Simulation summary

formula; symmetry; system; method; E_f [eV]
CsMnI3; P63/mmc; neutral I vacancy, 30-atom cell, from the pure elements; MACE-MPA-0 (machine-learned potential); 1.56
Si2GeN4; P2_1/m; neutral germanium self-interstitial, 28-atom cell, from the pure elements; DFT (PBEsol); 5.13
NbZrO4; P-4m2; neutral zirconium self-interstitial, 24-atom cell, from the pure elements; MACE-MPA-0 (machine-learned potential); 1.94
Hf3Zr2Se10; P-3m1; neutral hafnium-site vacancy (site 1 of 2), 45-atom cell, from the pure elements; MACE-MPA-0+D3(BJ) (machine-learned potential); 7.30